a neutral Y atom interacting with a neutral Zr atom in vacuum (lowest electronic state found, relative to the separated-atom limit) was studied in scalar-relativistic MP2 (remark: not checked against measurements), where its interaction energy (1 Å apart) equals 201.4 eV, its interaction energy (1.1 Å apart) equals 130.8 eV, its interaction energy (1.2 Å apart) equals 84.71 eV, its interaction energy (1.3 Å apart) equals 54.86 eV, its interaction energy (1.4 Å apart) equals 35.06 eV and its interaction energy (1.5 Å apart) equals 21.88 eV. Within scalar-relativistic ωB97M-V, a neutral Cs atom interacting with a neutral Re atom in vacuum (lowest electronic state found, relative to the separated-atom limit) (remark: not checked against measurements; lacks spin-orbit coupling, which matters here) is found to have an interaction energy (1.2 Å apart) of 140.0 eV, an interaction energy (1.3 Å apart) of 92.79 eV, an interaction energy (1.4 Å apart) of 61.62 eV, an interaction energy (1.5 Å apart) of 41.13 eV, an interaction energy (1.6 Å apart) of 27.27 eV and an interaction energy (1.8 Å apart) of 11.67 eV. a neutral F atom interacting with a neutral Ar atom in vacuum (lowest electronic state found, relative to the separated-atom limit) was studied in scalar-relativistic PBE0 (remark: not checked against measurements), where its interaction energy (2.4 Å apart) equals -0.003 eV. Within scalar-relativistic PBE0, a neutral Ta atom interacting with a neutral Pt atom in vacuum (lowest electronic state found, relative to the separated-atom limit) (remark: not checked against measurements) is found to have an interaction energy (0.45 Å apart) of 7506.8 eV, an interaction energy (0.5 Å apart) of 5280.0 eV, an interaction energy (0.6 Å apart) of 2664.7 eV, an interaction energy (0.7 Å apart) of 1452.3 eV, an interaction energy (0.8 Å apart) of 826.2 eV and an interaction energy (0.9 Å apart) of 483.1 eV.